At the HSE06 level, RbMn2AsS (No. 63) shows a computed E_gap of 2.17 eV.
According to PBE, ScTi2B6 (No. 191) has a computed E_gap of 0.00 eV.
According to r²SCAN, NaSbO2 (C2/c) has a computed E_gap of 1.79 eV.
According to HSE06, Ca2CdSb2 (No. 62) has a computed E_gap of 0.79 eV.
According to HSE06, Cu2AsP3 (No. 2) has a computed E_gap of 1.30 eV.
According to PBE, CrNiAs (No. 129) has a computed E_gap of 0.00 eV.
At the r2SCANh level, t-zirconium(IV) oxide shows a computed E_gap of 5.51 eV. When it is measured, the band gap is 5.8 eV (tetragonal).
According to PBE+U, FeVO3 (No. 161) has a computed E_gap of 1.15 eV.
At the r2SCANh level, La3CuSnS7 (No. 173) shows a computed E_gap of 2.83 eV.
At the HSE06 level, Ba2TaMoO6 (No. 123) shows a computed E_gap of 0.00 eV.
According to HSE06, MgB2N2 (No. 166) has a computed E_gap of 2.99 eV.
At the r²SCAN level, Ti3Co2H2 (No. 139) shows a computed E_gap of 0.00 eV.
At the r2SCAN+rVV10 level, InGa2Al2As5 (No. 5) shows a computed E_gap of 1.47 eV.
At the HSE06 level, divanadium pentoxide (No. 43) shows a computed E_gap of 4.34 eV. In the lab, V2O5 (Pmmn) shows a band gap of 2.2 eV (indirect).
According to r²SCAN, Sc2OsPt3Zn2 (R3m) has a computed E_gap of 0.00 eV.
At the HSE06 level, BaInO2F (No. 187) shows a computed E_gap of 3.50 eV.